First-principles data

Compound  Case  Functional  Remark  Result
(2×1)-reconstructed Si(100) carrying one I on every dimer atom  etch step (*Si)2(*SiI)SiI → the surface without it + SiI2(g) (SiI2 leaving, with its neighbour's I), 1.18 nm² surface cell  transition-state theory on HSE06-D3(BJ)//r²SCAN+rVV10  r2SCAN+rVV10 missed its lab check on barriers; for the first to leave a perfect terrace; includes the strain of a crowded layer; the products lie above the transition state; the saddle may be that of another motion  log10 of the rate constant of the barrier-crossing step at 25 °C, with k in s⁻¹ -61.8; log10 of the rate constant of the barrier-crossing step at 250 °C, with k in s⁻¹ -28.9; log10 of the rate constant of the barrier-crossing step at 600 °C, with k in s⁻¹ -11.4
α-quartz SiO2(10-10) at a vicinal silanol density of 7.6 nm⁻²  reaction O-H* + InMe3 → O-InMe2* + CH4 (first ligand exchange), 1.31 nm² surface cell  transition-state theory on ωB97M-V//r²SCAN+rVV10  r2SCAN+rVV10 missed its lab check on barriers  base-10 logarithm of the rate constant (s⁻¹) at 300 °C, with the adsorbed state as the initial state 8.0; base-10 logarithm of the rate constant (s⁻¹) at 400 °C, with the adsorbed state as the initial state 8.6
β-Si3N4(0001) with 6.0 NH2 and 6.0 NH per nm²  etch step (*N)2SiF2 + HCl(g) + NH3(g) → (*N)SiClF2 + *NH + NH3(g) (HCl breaking the Si-N back bond, with NH3 as the proton's relay; once the site has reacted with 1 HF; the site also has a dative bond to *NH2), 1.50 nm² cell  transition-state theory on rev-vdW-DF2//r²SCAN+rVV10  r2SCAN+rVV10 missed its lab check on barriers; a higher saddle may lie on the way; other bonds change too; the saddle covers only a later part of the step  log10 of the forward rate constant (s⁻¹) at 25 °C, starting from the adsorbed reactant -34.9; log10 of the forward rate constant (s⁻¹) at 250 °C, starting from the adsorbed reactant -15.2; log10 of the forward rate constant (s⁻¹) at 600 °C, starting from the adsorbed reactant -4.7
bare monoclinic HfO2(-111)  reaction N2H4 → NHNH2* + H* (dissociative adsorption), 1.31 nm² supercell  transition-state theory on rev-vdW-DF2//r²SCAN+rVV10  r2SCAN+rVV10 missed its lab check on barriers; a higher saddle may lie on the way  log_10 k(100 °C) for barrier crossing by the adsorbed reactant (k in s⁻¹) 2.7; log_10 k(200 °C) for barrier crossing by the adsorbed reactant (k in s⁻¹) 4.9; log_10 k(300 °C) for barrier crossing by the adsorbed reactant (k in s⁻¹) 6.3; log_10 k(400 °C) for barrier crossing by the adsorbed reactant (k in s⁻¹) 7.3
clean wurtzite ZnO(10-10) surface  ligand transfer O* + PF5 → O-PF4* + F*, which hands F to a top Zn atom (originally bonded to 3 O), 1.34 nm² surface cell  transition-state theory on HSE06-D3(BJ)//r²SCAN+rVV10  not checked against measurements  base-10 logarithm of the forward rate constant in s⁻¹ at 150 °C, with the adsorbed state as the initial state 6.8; base-10 logarithm of the forward rate constant in s⁻¹ at 250 °C, with the adsorbed state as the initial state 8.0; base-10 logarithm of the forward rate constant in s⁻¹ at 350 °C, with the adsorbed state as the initial state 8.8
(111) surface of germanium with every outermost atom terminated by a single hydrogen atom  etch step (*Ge)Ge(OH)3 + H2O(g) + NH3(g) → *GeH + Ge(OH)4(g) + NH3(g) (H2O breaking the last Ge-Ge back bond, with NH3 as the proton's relay; once the site has reacted with 2 H2O), 1.25 nm² surface cell  transition-state theory on r²SCAN+rVV10  this method missed its lab check on barriers  log10 of the forward rate constant (s⁻¹) at 25 °C, starting from the adsorbed reactant -5.7; log10 of the forward rate constant (s⁻¹) at 250 °C, starting from the adsorbed reactant 1.6; log10 of the forward rate constant (s⁻¹) at 600 °C, starting from the adsorbed reactant 5.4
otherwise saturated Cl/Si(001)-(2×1) surface  reaction I* + H* → HI(g) (recombinative desorption) at the two atoms of one dimer (Ge-I and Ge-H), 2.36 nm² supercell  transition-state theory on RPBE//r²SCAN+rVV10  r2SCAN+rVV10 missed its lab check on barriers; the products lie above the transition state  decimal log of the per-second rate constant for surmounting the reaction barrier at 400 °C 2.8; decimal log of the per-second rate constant for surmounting the reaction barrier at 600 °C 5.2; decimal log of the per-second rate constant for surmounting the reaction barrier at 800 °C 6.8; decimal log of the per-second rate constant for surmounting the reaction barrier at 1000 °C 7.8
hydroxylated Al2O3(0001) of the α phase, with 15.3 bridging OH groups per nm²  reaction O-AlMeCl* + H2O2 → O-AlCl(OMe)* + H2O (oxidant's insertion; following O-H* + AlMe2Cl → O-AlMeCl* + CH4; the grafted Al is bonded to one O and two OH of the surface), 1.37 nm² supercell  transition-state theory on r²SCAN+rVV10  not checked against measurements; a structure isn't fully relaxed  log_10 k(300 °C) for barrier crossing by the adsorbed reactant (k in s⁻¹) 8.4; log_10 k(400 °C) for barrier crossing by the adsorbed reactant (k in s⁻¹) 9.1